DFT results

* amorphous InGaZnO4 (a-InGaZnO4), O atom (bonded to 1 In and 3 Zn; 2.63 Å from the defect) at an O vacancy (charge 0; the missing O was bonded to 1 In and 3 Zn; nearest metals Zn at 1.6 Å, In at 1.7 Å, Zn at 1.8 Å, Zn at 2.8 Å and Zn at 3.3 Å): LAK on r²SCAN geometries (remark: such values missed their lab check; a learned potential made the glass; includes a lasting rearrangement of the glass; the sign means little, as η is near 1) ¹⁷O quadrupole coupling C_Q (eQV_zz/h) 1.42 MHz